DFT results

r²SCAN predicts that monoclinic Zn5Rh2Ba5 (C2/m, no. 12) has a width of hyperbolic range of 0.00 eV and a mean interband ε2 from 800 to 2500 nm of 30.
r²SCAN predicts that monoclinic VPbCsO4 (P2_1/m, no. 11) has a calculated least direct gap of 4.03 eV and a calculated band gap with spin-orbit coupling of 3.72 eV.
r²SCAN+rVV10 gives orthorhombic VCN2F (Cmcm, no. 63) a mean Bader charge (V) of 1.91 e, a mean Bader charge (C) of 1.88 e, a mean Bader charge (N) of -1.53 e and a mean Bader charge (F) of -0.74 e.
r²SCAN predicts that ScRhIr2B2 (Cmmm) has a sizes of spin moments (with spin-orbit coupling, Sc) of 0.25 μB.
r²SCAN predicts that rhombohedral InIr8La3 (R3m, no. 160) has a plasma frequency of 2.55 eV, a rms Fermi velocity of 2.01 ×10⁵ m/s, a resistivity times mean free path of 16.3 ×10⁻¹⁶ Ω m², a lowest plasma frequency of 2.50 eV, a highest plasma frequency of 2.57 eV and a resistivity times mean free path along best axis of 15.9 ×10⁻¹⁶ Ω m².
r²SCAN gives orthorhombic Zn3CaBa2 (Cmmm, no. 65) a nearest neighbours (Ca–Zn) of 3.13 Å and a nearest neighbours (Ba–Zn) of 3.32 Å.
r²SCAN gives cubic PaBiRb2O6 (Fm-3m, no. 225) an electron density of states mass of 1.2 m_e, an effective density of conduction states at 300 K of 3.1e+19 per cm³, a distance to the next conduction band of 1.72 eV, a hole mass of 3.5 m_e, a hole density of states mass of 17 m_e and an effective density of valence states at 300 K of 1.8e+21 per cm³.
r²SCAN+U gives beta-V6Fe4Cu3O24 a mean Bader charge (Cu) of 1.31 e, a mean Bader charge (Fe) of 2.00 e, a mean Bader charge (V) of 2.31 e and a mean Bader charge (O) of -1.07 e.
r²SCAN gives triclinic TaLaN3 (P1, no. 1) a nearest neighbours (N–N) of 1.43 Å, a nearest neighbours (Ta–N) of 1.92 Å and a nearest neighbours (La–N) of 2.53 Å.
r²SCAN gives PdZnIn (I4/mmm) a resistivity times mean free path along worst axis of 10.7 ×10⁻¹⁶ Ω m².
r²SCAN gives trigonal TlNaTeF6 (P-31c, no. 163) an electron density of states mass of 5.6 m_e, an effective density of conduction states at 300 K of 3.3e+20 per cm³, a distance to the next conduction band of 0.00 eV, a hole mass of 1.4 m_e, a hole density of states mass of 1.4 m_e and an effective density of valence states at 300 K of 4.1e+19 per cm³.
r²SCAN+rVV10 gives Cu2Se (C2/m) a unscreened plasma energy of free electrons of 1.84 eV, a least unscreened plasma energy over polarisations of 1.16 eV, a lowest plasmon of 16.95 eV, a sunlight absorbed by an opaque piece of 61 %, a daylight through a 10 nm film of 33 % and a width of hyperbolic range of 0.11 eV.
r²SCAN+U predicts that trigonal NbFe3Sr3Si2O14 (P321, no. 150) has an other spins edge below the valence band top of 0.27 eV and an other spins edge above the conduction band bottom of 0.12 eV.
r²SCAN gives Sc3Te2Se (C2/m) (remark: metallic, and in good metals electrons carry most of the heat) a bulk over shear modulus of 1.90, a longitudinal sound speed of 4.71 km/s, a transverse sound speed of 2.62 km/s, a mean sound speed of 2.92 km/s, a Debye temperature of 302 K and a minimum lattice thermal conductivity of 0.67 W/(m K).
HSE06 gives monoclinic MnTl5Br8 (C2, no. 5) a calculated band gap of 1.63 eV.
r²SCAN+U shifted to the HSE06 gap gives Mn3O2F4 (C2/m) a calculated onset above band gap of 0.03 eV, an onset of direct absorption at 10 per μm of 2.54 eV, a direct absorption at 589 nm of 0.00 per μm and an efficiency of an ideal solar cell 0.5 μm thick by direct absorption of 17.6 %.
r²SCAN predicts that orthorhombic AlZn2CuIr2Zr3 (Amm2, no. 38) has a states at the Fermi level of 0.57 per eV per atom.
r²SCAN gives tetragonal Sn2AgY (P4/mmm, no. 123) a formation energy of -0.43 eV/atom.
r²SCAN gives monoclinic Mn16GeC4 (C2/m, no. 12) a volume of 11.6 Å³/atom.
r²SCAN predicts that C15 Mn2Tb (Fd-3m, no. 227) has an interband ε2 (3 eV) of 11 and an interband ε2 (5 eV) of 6.5.
r²SCAN gives tetragonal Ga2Fe2LaB (P4/mmm, no. 123) a states at the Fermi level of 0.34 per eV per atom.
r²SCAN+U shifted to the HSE06 gap gives monoclinic Fe3Fr2F8 (C2/m, no. 12) a refractive index at 589 nm (at 33° from a) of 1.54, a refractive index at 589 nm (at 14° from c) of 1.55 and a refractive index at 589 nm (along b) of 1.55.
r²SCAN predicts that hexagonal Al3AuY3Ge2 (P-62m, no. 189) has a states at the Fermi level per eV per atom of its element (Y 4d) of 0.68, a states at the Fermi level per eV per atom of its element (Au 5d) of 0.20, a states at the Fermi level per eV per atom of its element (Al 3p) of 0.28, a states at the Fermi level per eV per atom of its element (Ge 4s) of 0.043 and a states at the Fermi level per eV per atom of its element (Ge 4p) of 0.25.
r²SCAN+rVV10 gives monoclinic ScCu2Te3 (C2/m, no. 12) a colour CIELAB (L*) of 64, a colour CIELAB (a*) of -2, a colour CIELAB (b*) of 0.00 and a colour CIELAB (C*) of 2.
r²SCAN predicts that BaAu9Bi2 (R-3m) has a field gradient Vzz (Ba) of 5.09 ×10²¹ V/m², a field gradient's asymmetry (Ba) of 0.00, a quadrupole coupling size (Ba) of 29.0 MHz, a highest NQR line (Ba) of 14.5 MHz, a field gradient Vzz (Bi) of -17.5 ×10²¹ V/m² and a field gradient's asymmetry (Bi) of 0.00.
r²SCAN gives orthorhombic Al2PbO5 (Cmcm, no. 63) a formation energy of -2.31 eV/atom.
r²SCAN+rVV10 shifted to the HSE06 gap gives triclinic SnP2O3Cl8 (P-1, no. 2) a refractive index at long wavelengths of 1.72, an electronic permittivity of 2.95, a refractive index at 589 nm of 1.74, a birefringence at long wavelengths of 0.031, a birefringence at 589 nm of 0.034 and a Abbe number of 42.
r²SCAN gives CrSiSe2F (P4/mmm) a shear modulus of 43.6 GPa, a Young's modulus of 110 GPa, a Poisson ratio of 0.26, a density of 4.85 g/cm³, a hydrostatic bulk modulus of 77.0 GPa and a universal anisotropy index of 2.0.
r²SCAN predicts that monoclinic NpMgSr2O6 (P2_1/c, no. 14) has a nearest neighbours (Np–O) of 2.06 Å, a nearest neighbours (Mg–O) of 2.10 Å and a nearest neighbours (Sr–O) of 2.53 Å.
r²SCAN predicts that orthorhombic EuSbO2I (Cmcm, no. 63) has a field gradient Vzz (I) of 8.95 ×10²¹ V/m², a field gradient's asymmetry (I) of 0.08, a quadrupole coupling size (I) of 149 MHz and a highest NQR line (I) of 44.6 MHz.
r²SCAN+U predicts that Na3V(CO3)(PO4) (P21/m) has a calculated least direct gap of 2.30 eV.
r²SCAN gives Sc2TiRh3 (Cmmm) a plasma frequency of 4.50 eV, a rms Fermi velocity of 4.11 ×10⁵ m/s, a resistivity times mean free path of 11.0 ×10⁻¹⁶ Ω m², a lowest plasma frequency of 3.84 eV, a highest plasma frequency of 5.13 eV and a resistivity times mean free path along best axis of 8.93 ×10⁻¹⁶ Ω m².